Simulation summary

Formula	Case	Functional	Remark	Quadrupole coupling C_Q of ⁷¹Ga [MHz]
a-InGaZnO4 (cooling rate 3 K/ps)	Ga atom (bonded to 5 O; 3.39 Å from the defect) at an O vacancy (charge 0; the missing O was bonded to 1 Ga and 2 Zn; nearest metals Ga at 1.4 Å, Zn at 1.8 Å, Zn at 1.9 Å, Ga at 2.9 Å and Ga at 3.0 Å)	HSE06 on r2SCAN geometries	such values missed their lab check; a learned potential made the glass	-6.0